Formula & Symmetry & Case & Functional & Remark & Defect formation enthalpy ΔH$_{f}$ [eV] \\
\hline
RuPt$_{4}$Cu$_{2}$Al intermetallic & P4/mmm, tetragonal & Al$_\text{Cu}^{×}$ center (next to 8 Pt and 4 Ru), 32-atom cell, from the pure elements & PET-MAD-S 1.6 (machine-learned potential) & - & -2.11 \\
Rb$_{5}$H$_{3}$Cl$_{2}$ & C2/m, monoclinic & V$_\text{H}^{×}$ center (6-fold site), 30-atom cell, from the pure elements & HSE06 & doubtful: it includes the strain energy of another functional's geometry & 0.94 \\
VMoMn$_{4}$ intermetallic & F$\bar{4}$3m, cubic & Vac$_\text{Mo}^{×}$ center, 24-atom cell, from the pure elements & r2SCAN+rVV10 & doubtful: it includes the strain energy of another functional's geometry & 3.76 \\
Mg$_{4}$ScZn$_{5}$ intermetallic & P4/mmm, tetragonal & Zn$_\text{Sc}^{×}$ center, 40-atom cell, from the pure elements & r2SCAN & - & 1.05 \\
In4GaAlN6 & P3 & neutral N vacancy (next to 1 Ga and 3 In), 36-atom cell, from the pure elements & r2SCAN+D3(BJ) & doubtful: it includes the strain energy of another functional's geometry & 2.12 \\
HgZnSe$_{2}$ (mercury zinc selenide) & P$\bar{4}$m2, tetragonal & O$_\text{i}^{×}$ center, 32-atom cell, from the pure elements & rev-vdW-DF2 & doubtful: it includes the strain energy of another functional's geometry & -0.10 \\
Au$_{3}$InGaSn intermetallic & P2$_{1}$/m, monoclinic & V$_\text{Sn}^{×}$ center, 24-atom cell, from the pure elements & r2SCAN+SOC & doubtful: it includes the strain energy of another functional's geometry & 0.83 \\
Ti$_{3}$AuC (titanium gold carbide) & Cmcm, orthorhombic & V$_\text{Au}^{×}$ center, 30-atom cell, from the pure elements & PET-OMat-S (machine-learned potential) & - & 2.56 \\